DFT results

r²SCAN+U shifted to the HSE06 gap run on CaTi2O4 (space group Cmcm) finished: calculated optical absorption onset relative to Eg = 0.18 eV, direct absorption onset at α = 10 μm⁻¹ = 4.09 eV, 589 nm absorption coefficient due to k-conserving transitions = 0.00 per μm, maximum theoretical PV efficiency for a 0.5-micrometer-thick absorber (direct absorption only) = 14.5 %
r²SCAN+U shifted to the HSE06 gap run on K2Mn2(P2O7)F2 (space group Pbcn) finished: direct absorption onset at α = 1 μm⁻¹ = 6.17 eV, calculated optical absorption onset relative to Eg = 1.29 eV, direct absorption onset at α = 10 μm⁻¹ = 8.08 eV, 589 nm absorption coefficient due to k-conserving transitions = 0.00 per μm, maximum theoretical PV efficiency for a 0.5-micrometer-thick absorber (direct absorption only) = 0.0 %
r2SCAN run on Sr2Au3Al4Ge (space group P-4m2, #115) finished: electric field gradient Vzz at Sr = 2.65 ×10²¹ V/m², strontium electric field gradient (EFG) asymmetry parameter = 0.88, magnitude of the Sr quadrupole coupling constant = 19.6 MHz, frequency of the uppermost Sr NQR line = 3.05 MHz, electric field gradient Vzz at Ge = -11.7 ×10²¹ V/m², germanium electric field gradient (EFG) asymmetry parameter = 0.00
r2SCAN run on Ti2NbNi2 (space group P4/mbm, #127) finished: PDOS(EF) of titanium 3d orbitals per eV per atom of Ti = 0.76, PDOS(EF) of niobium 4d orbitals per eV per atom of Nb = 0.83, PDOS(EF) of nickel 3d orbitals per eV per atom of Ni = 0.37
r²SCAN+rVV10 run on C3H10CdNO7P (space group Cc) finished: single-crystal elastic constant C46 = 5.2 GPa
r2SCAN run on K2Li2SeS (space group P4mm) finished: shortest Li–S distance = 2.55 Å, shortest Li–Se distance = 2.61 Å, shortest K–Li distance = 3.21 Å, shortest K–Se distance = 3.30 Å
r2SCAN run on InAlIrO6 (space group P-31c, #163) finished: shear modulus G = 86.1 GPa, tensile modulus = 223 GPa, Poisson's ratio (μ) = 0.30, mass per unit volume = 7.26 g/cm3, bulk modulus of elasticity = 177 GPa, universal anisotropy index A^U = 0.24
r2SCAN run on La2Rh4Sn3 (space group Cmce, #64) finished: perceptual lightness L* = 76, redness (a*) = 0.00, b* coordinate in CIELAB colour space = 4, chroma (C*ab) = 4